DFT results

## Pb2(VO)3(SeO3)5 in #62
LAK results
formation enthalpy: -1.57 eV atom⁻¹

## ilmenite-type MnTiO3
optB88-vdW results
formation enthalpy: -2.68 eV atom⁻¹
experimental value: formation enthalpy -1360.1 kJ/mol (pyrophanite, 298.15 K)